DFT results

When gaseous TiH(N(CH3)2)3 is calculated with ωB97X-D3(BJ), the dipole moment is 1.98 D.

We ran PBE0-D3(BJ) on gaseous [Al(OH)3]2 and found that its dipole moment is 0.05 D, its HOMO energy is -8.56 eV, its calculated HOMO-LUMO gap is 7.68 eV, its zero-point energy is 225.9 kJ/mol, its standard entropy at 298 K is 447 J/(mol K) and its harmonic wavenumber of the strongest infrared band is 623 cm-1.

We ran scalar-relativistic r²SCAN on an isolated pair of neutral Cr and Ge atoms (lowest electronic state found, positive if the Ge end is positive) and found that its dipole moment (1.2 Å apart) is 0.48 D, its dipole moment (1.3 Å apart) is 0.01 D, its dipole moment (1.4 Å apart) is -0.47 D, its dipole moment (1.5 Å apart) is -0.92 D, its dipole moment (1.6 Å apart) is -1.33 D and its dipole moment (1.8 Å apart) is -2.05 D.

When gaseous Hf(NH2NH)Cl3 is calculated with ωB97X-D3(BJ), the dipole moment is 5.49 D.

When gaseous CoI is calculated with PBE0-D3(BJ) (remark: spin-orbit coupling is treated only roughly), the dipole moment is 4.54 D, the HOMO energy is -6.22 eV, the calculated HOMO-LUMO gap is 3.23 eV, the zero-point energy is 1.6 kJ/mol, the standard entropy at 298 K is 262 J/(mol K) and the harmonic wavenumber of the strongest infrared band is 263 cm-1.

When gaseous SbMe2(iPr) (name: isopropyldimethylantimony) is calculated with ωB97M-V without VV10//ωB97X-D3(BJ), the dipole moment is 0.76 D.

We ran scalar-relativistic r²SCAN on an isolated neutral Mg–Sr atom pair (lowest state identified, negative values mean the strontium end is negative) and found that its dipole moment (0.5 Å apart) is 2.71 D, its dipole moment (0.6 Å apart) is 2.44 D, its dipole moment (0.7 Å apart) is 3.58 D, its dipole moment (0.8 Å apart) is 3.65 D, its dipole moment (0.9 Å apart) is 3.51 D and its dipole moment (1 Å apart) is 3.34 D.

When gaseous GaC5H12N, the monomer of Ga2(C5H10N)2H4 (C5H10N has SMILES C1CC[N-]CC1) (from the crystal with space group P21/c, 2 formula units per primitive cell) is calculated with rev-vdW-DF2, the dipole moment is 1.10 D and the lowest harmonic wavenumber is 72 cm-1.

When gaseous RuO2I (name: iododioxoruthenium) is calculated with ωB97M-V without VV10//ωB97X-D3(BJ), the dipole moment is 1.18 D.

When gaseous MoBr2 is calculated with PBE0-D3(BJ), the dipole moment is 2.49 D, the HOMO energy is -6.63 eV, the calculated HOMO-LUMO gap is 2.98 eV, the zero-point energy is 3.7 kJ/mol, the standard entropy at 298 K is 335 J/(mol K) and the harmonic wavenumber of the strongest infrared band is 314 cm-1.

We ran scalar-relativistic r²SCAN on an isolated neutral Rb–Sb atom pair (lowest state identified, negative values mean the antimony end is negative) and found that its dipole moment (1.3 Å apart) is -6.20 D, its dipole moment (1.4 Å apart) is -6.30 D, its dipole moment (1.5 Å apart) is -6.37 D, its dipole moment (1.6 Å apart) is -6.44 D, its dipole moment (1.8 Å apart) is -6.60 D and its dipole moment (2 Å apart) is -6.84 D.

We ran scalar-relativistic r²SCAN on an isolated pair of neutral He and Cl atoms (lowest electronic state found, positive if the Cl end is positive) and found that its dipole moment (1.2 Å apart) is -1.59 D, its dipole moment (1.3 Å apart) is -1.38 D, its dipole moment (1.4 Å apart) is -1.19 D, its dipole moment (1.5 Å apart) is -1.02 D, its dipole moment (1.6 Å apart) is -0.86 D and its dipole moment (1.8 Å apart) is -0.58 D.

We ran rev-vdW-DF2 on gaseous Zr(C5H5)2(CH6B)2 (CH6B has SMILES [BH3-]C) (from the crystal with space group Pna21, 4 formula units per primitive cell) and found that its dipole moment is 4.93 D, its mean Zr-C bond length is 2.529 Å and its mean Zr-B bond length is 2.580 Å.

We ran PBE0-D3(BJ) on gaseous GeMe3(OH) and found that its dipole moment is 1.80 D, its HOMO energy is -7.71 eV, its calculated HOMO-LUMO gap is 7.34 eV, its zero-point energy is 323.6 kJ/mol, its standard entropy at 298 K is 391 J/(mol K) and its harmonic wavenumber of the strongest infrared band is 840 cm-1.

When an isolated neutral Be–Y atom pair (lowest state identified, negative values mean the yttrium end is negative) is calculated with scalar-relativistic r²SCAN, the dipole moment (0.35 Å apart) is -0.22 D, the dipole moment (0.4 Å apart) is -0.26 D, the dipole moment (0.45 Å apart) is -0.19 D, the dipole moment (0.5 Å apart) is -0.09 D, the dipole moment (0.6 Å apart) is 0.11 D and the dipole moment (0.7 Å apart) is 0.49 D.

We ran ωB97M-V without VV10//ωB97X-D3(BJ) on gaseous SiMe(OEt)3 (name: triethoxy(methyl)silane) and found that its dipole moment is 1.35 D.